Calculated properties

When PtTe in R3̄m is calculated with r²SCAN+rVV10, the formation energy is -0.37 eV per atom.
We ran SCAN on Heusler Rh₂CuSn in Fm3̄m and found that its formation energy is -0.34 eV per atom.